1. α-In2Se3-type AlInTe3 monolayer ordered Te-Al-Te-In-Te upward, relaxed from a polar start, fourfold metal below and sixfold above: r²SCAN+rVV10 (remark: not checked against measurements; another form is lower than the polar one) shortest Al–Te bond length for 4-coordinate Al 2.53 Å, longest Al-Te distance for 4-coordinate Al 2.71 Å, shortest In–Te bond length for 6-coordinate In 2.86 Å, longest In-Te distance for 6-coordinate In 3.07 Å